Calculated properties

* Li3PSe2S2 (Fmm2): PBE+D3(BJ) (remark: doubtful: it includes the strain energy of another functional's geometry) energy of mixing from Li3PS4 and Li3PSe4 in the I-42m structure 4.704 meV/atom
* Li3PSeS3 (Cm): HSE06 (remark: doubtful: it includes the strain energy of another functional's geometry) energy of mixing from Li3PS4 and Li3PSe4 in the I-42m structure 2.969 meV/atom